{"formula": "Y₆MnAs₂", "sg": "P6̄2m", "case": "(101̄0)-oriented surface, 20.2 Å film", "xc": "DFT-PBEsol", "surface energy γ [J m-2]": 0.9}
{"formula": "La3Al4", "sg": "Immm", "xc": "hybrid DFT (HSE06)", "theoretical bandgap [eV]": 0.0}